Computed values

r²SCAN predicts that a Zn atom (neighbours O at 1.92, 1.94, 2.02 and 2.03 Å; nearest metal Ga at 3.06 Å; 2.67 Å from the defect) at interstitial H (charge +1; as a hydroxyl; nearest metals Zn at 2.5 Å, Zn at 2.5 Å, In at 2.6 Å, Zn at 2.7 Å and Ga at 3.1 Å) in amorphous-phase InGaZnO4 (remark: such values missed their lab check; a learned potential made the glass; includes a lasting rearrangement of the glass) has a quadrupole coupling C_Q of ⁶⁷Zn of 23.3 MHz and a field-gradient asymmetry η of 0.55.